First-principles data

| formula | symmetry | case | method | remark | result |
|---|---|---|---|---|---|
| (110)-oriented silicon with hydrogen surface termination outside the reaction site | - | band of the Si-Cl stretch of Cl bonded to Si (one mode per cell) at the reacting site after the step SiH2Cl2(g) → SiH2Cl* + Cl* (at two bonded surface atoms (bare Ge and bare Ge)), lateral cell size 1.3 nm² | rev-vdW-DF2 | the product may have lower forms | harmonic wavenumber 511 cm-1 |
| quartz (SiO2) | #154 | Li–B complex (Li(i)–B(Si)), charge 0, C1 but nearly C2 symmetry, local vibrational mode: the highest of 4, mostly of atoms other than the defect's B, in a phonon gap | RPBE at r²SCAN's lattice | its lab check passed, but had no case like this | harmonic wavenumber 993 cm-1 |
| NH2/NH-terminated β-Si3N4(0001) (6.0 NH2 nm⁻², 6.0 NH nm⁻²) | - | band of the Si-N stretch of NH2 bonded to Si (mixed with the motion of the slab's own bonds; one mode per cell) at the reacting site after the step N-H* + HfCp(NMe2)3 → N-Hf(C5H5)(NMe2)2* + HNMe2, lateral cell size 1.5 nm² | GGA-PBEsol | such values missed their lab check in r2SCAN+rVV10; the product may have lower forms | harmonic wavenumber 842 cm-1 |
| AlN(10-10) surface with each top-layer Al capped by one NH2 and each top-layer N by one H | - | band of the bend of NH bonded to three Al (the higher in wavenumber of 2 such; one mode per cell) at the reacting site after the step N-H* + MoO2Cl2 → N-MoO2Cl* + HCl, lateral cell size 0.9 nm² | rev-vdW-DF2 | the product may have lower forms | harmonic wavenumber 1014 cm-1 |
| monoclinic HfO2 | P21/c | Al on Hf's site next to interstitial H, charge -2, C1 symmetry, local vibrational mode: the highest of 3 | r²SCAN | - | harmonic wavenumber 1408 cm-1; harmonic frequency with the defect's H replaced by D 1014 cm-1 |
| otherwise H-covered 4H-SiC(000-1) with bilayer steps | - | band of the bend of CH bonded to three Si (2 modes per cell) at the reacting site after the step SiH4(g) → SiH3* + H* (at an atom of a step's edge and the lower terrace's nearest (bare Si and bare C); with very narrow terraces), lateral cell size 2.6 nm² | GGA-PBEsol | the product may have lower forms | intensity-weighted average harmonic wavenumber 920 cm-1 |
| chlorinated α-Al2O3(0001), with 5.1 terminal Cl and 5.1 bridging OH per nm² | - | band of the bend of OH bonded to three Al (the higher in wavenumber of 2 such; 7 modes per cell), lateral cell size 1.4 nm² | r²SCAN+rVV10 | such values missed their lab check in r2SCAN+rVV10 | intensity-weighted average harmonic wavenumber 1092 cm-1; harmonic freq. (deuterated, H → D) 820 cm-1 |